Simulation summary

BaCo2Si2O7 (C2/c) | HSE06 hybrid DFT | max abs(m) in Co atomic spheres: 2.57 μ_B
Cs3KSe4 (Immm) | r2SCAN+rVV10 | electron density-of-states effective mass: 1.7 m_e | conduction-band effective DOS at 300 K: 5.4e+19 cm^-3 | energy offset of the second conduction band from the first: 0.34 eV | effective mass (holes): 2.8 m_e | m*_DOS,h: 3.7 m_e | valence band effective density of states N_v at 300 K: 1.8e+20 cm^-3
LaScFe2Ge2C (Cm) | r2SCAN meta-GGA | La 5d electron count per atom (filled states): 2.3 | La 4f electron count per atom (filled states): 0.2 | occupied La 4f band center relative to the Fermi level: -2.06 eV | Sc 3d electron count per atom (filled states): 1.7 | occupied Sc 3d band center relative to the Fermi level: -2.15 eV | Fe 3d electron count per atom (filled states): 6.7
Tm3SbO7 (Cmcm) | r2SCAN meta-GGA (remark: 4f levels left out) | E_hull: 0.0 meV per atom | mass density: 8.85 g cm⁻³ | formation energy with SOC: -3.307 eV atom⁻¹